Simulation summary

SnB$_2$TiO$_6$ [R$\bar{3}$], tantalum at the titanium position, 1 out of 4 / TM / net spin magnetisation per cell 1 μB / largest atomic spin magnetic moment 0.509 μB
half-Heusler VRuSb, osmium at the ruthenium position, 1 out of 8 / SCAN (remark: doubtful: it includes the strain energy of another functional's geometry) / substitution energy E$_{sub}$ 0.36 eV
Cd$_3$PbTa$_4$O$_{14}$ [R$\bar{3}$m] / r2SCAN / harmonic average of the effective mass of holes over crystal directions 1.728 mₑ / E$_{mix}$ (ref. Pb$_2$Ta$_2$O$_7$ and Cd$_2$Ta$_2$O$_7$, both Fd$\bar{3}$m) -20.30 meV atom⁻¹
WReSn [I4/mmm] / SevenNet-l3i5 (machine-learned potential) / average volume per atom 19.0 Å3/atom
Au$_2$Ag [I4$_1$/amd], neutral silver vacancy defect, calculated in a cell of 24 atoms / HSE06 / electronic DOS in a window of about ±0.4 eV centered on the Fermi energy 0.263 states/eV per atom
CoAlSi [F-43m] / LDA / electronic DOS in a window of about ±0.4 eV centered on the Fermi energy 0.627 states/eV per atom
Li4RuH6 [R-3c], neutral Ru vacancy, 44-atom cell / HSE06 / calculated maximum gap around the Fermi energy 3.383 eV / calculated ε(lowest unoccupied) − ε(highest occupied) 0.000 eV
ordered Sc$_{0.5}$Al$_{0.5}$N [P4mm], neutral aluminum vacancy defect (site 1 of 3), calculated in a cell of 48 atoms / PBEsol (remark: doubtful: the moment doesn't fit the electron count, so bands are partly filled on this k-mesh) / calculated maximum gap around the Fermi energy 0.262 eV / calculated ε(lowest unoccupied) − ε(highest occupied) 0.000 eV